DFT results

ZrNi2P2 (P-3m1) by DFT-PBEsol → E_f -1.00 eV per atom
Cd3Zn2SeTe4 (R3m) by DFT-PBEsol → E_f -0.41 eV per atom